DFT results

## interfacial diffusion of Cu along the Ti-terminated Rh(111)–TiN(111) coincidence boundary, matched at 16:13 surface cells, rotated by 13.9°, TiN strained by -0.4% and -0.4%
RPBE results
remark: the same calculation in r2SCAN missed its lab check; an idealized interface; metastable, as the host can rebuild around the defect
energy of the Cu–vacancy complex on Rh sites above the most stable Cu configuration there: 1.32 eV